DFT results

## CH2C* → CH2* + C* on the Si/Ti-terminated C54-TiSi2(131) surface (a < b < c)
harmonic transition-state theory on RPBE//rev-vdW-DF2 results
remark: the surface itself rearranges
log10 of the backward rate constant in s⁻¹ (300 °C, per site at unit coverages): 2.6

## Si2H6(ads) → SiH3SiH2(ads) + H(ads) on Mo(110) at a Cl precoverage of 8.9 nm⁻², 1.12 nm² cell
harmonic transition-state theory on RPBE//rev-vdW-DF2 results
remark: the layer rearranges into a higher form than its reference, and a lower one may exist; an adsorbed state may be short-lived; the barrier may be far too high, as the top wasn't joined to the reactant; getting through the layer probably has a higher barrier; no saddle, as the path falls straight to the products
log10 of the backward rate constant in s⁻¹ (300 °C, per site at unit coverages): 6.8

## elementary step Al(CH3)3* + RhCl(CO)2* → Al(CH3)3Cl* + Rh(CO)2* on Al/Rh-terminated RhAl(110)
harmonic transition-state theory on optB88-vdW//rev-vdW-DF2 results
remark: the same calculation in rev-vdW-DF2 missed its lab check on barriers; a pose with a barely broken bond is lower
log10 of the backward rate constant in s⁻¹ (300 °C, per site at unit coverages): 8.6

## surface reaction H2(ads) → 2 H(ads) on Rh(111) with 2.5 preadsorbed EtCp ligands per nm², 1.57 nm² cell
harmonic transition-state theory on optB88-vdW//rev-vdW-DF2 results
remark: the same calculation in rev-vdW-DF2 missed its lab check on clean surfaces' barriers
log10 of the backward rate constant in s⁻¹ (300 °C, per site at unit coverages): 7.1
log10 of the reaction probability per collision from the gas (300 °C, if the layer doesn't block it): -2.2